Rb2Pd3US6 (Fmmm); r²SCAN; hole mass parallel to the c-axis: 2.9 m_0; hole effective mass along the b axis: 3.1 m_0; hole effective mass along a: 3.4 m_0
Ca$_2$CdOsO$_6$ (#146); r²SCAN; intraband plasma frequency: 0.52 eV; square root of the mean-square Fermi velocity: 0.74 ×10⁵ m/s; ρλ: 145 ×10⁻¹⁶ Ω m²; lowest free-carrier plasma energy: 0.45 eV; largest principal value of ω$_p$: 0.64 eV; product of resistivity and electron mean free path along the most favourable axis: 98.3 ×10⁻¹⁶ Ω m²
NaAg2LuF8 (I422); r²SCAN; largest sphere-integrated spin magnetic moment: 0.58 μ_B; E(best non-AM order) − E(best AM order): -6.5 meV per magnetic atom
InGeAsS (#156); r2SCAN+rVV10; pressure derivative of the band gap: -98.9 meV/GPa; theoretical volume deformation potential of the band gap a$_V$: 2.51 eV; theoretical rate of change of the minimum vertical gap with the natural logarithm of volume: 1.95 eV; bulk modulus B: 25.4 GPa
Sr2IrSi (R3m), 193Ir Mössbauer spectrum; r2SCAN+rVV10; Ir isomer shift relative to Ir metal: 1.31 mm/s
TiPd4Zn2Sn (P4/mmm); r²SCAN; product of resistivity and electron mean free path along the least favourable axis: 11.0 ×10⁻¹⁶ Ω m²
RbNa$_6$BiO$_6$ (#166); r²SCAN; number of electrons in occupied 4p states per Rb atom: 5.9; normalized first moment of the occupied Rb 4p projected density of states about the VBM: -10.95 eV; number of electrons in occupied 6s states per Bi atom: 1.1; normalized first moment of the occupied Bi 6s projected density of states about the VBM: -7.89 eV; number of electrons in occupied 6p states per Bi atom: 1.2; normalized first moment of the occupied Bi 6p projected density of states about the VBM: -2.91 eV
LaCu3 (Pnma); r²SCAN; G: 22.4 GPa; Young modulus: 61.7 GPa; Poisson's ratio: 0.38; theoretical density: 7.80 g cm⁻³; bulk modulus B: 85.6 GPa; elastic anisotropy index Aᵁ: 0.43